Calculated properties

We ran AM05 on a film with its surfaces parallel to the (110) planes of lanthanum aluminum silicide La₂AlSi (about 10 Å thick (on the ordered crystal's own axes)) and found that its vacuum work function is 2.19 eV. We ran PBEsol on Sr₄Ca₄Si₃Ge (I4mm) and found that its Voigt–Reuss–Hill shear modulus is 20.30 GPa, its Hill-averaged Young's modulus is 50.86 GPa, its maximum zone-centre vibrational frequency of the computational cell is 252.1 cm^-1, its enthalpy of mixing ΔH_mix from the P4/nmm end members SrCaGe and SrCaSi is 0.114 meV per atom, its Poisson's ratio (Voigt–Reuss–Hill average) is 0.253 and its vL (polycrystal) is 4.487 km/s.